Bi2La6As3Te (C2/m) was studied in r²SCAN+rVV10, where its energy of formation equals -1.68 eV per atom. Within r2SCAN, CuNpPO (P4/nmm) is found to have a sunlight absorbed by an opaque piece of 56 %, a daylight through a 10 nm film of 38 % and a mean interband ε2 from 800 to 2500 nm of 20.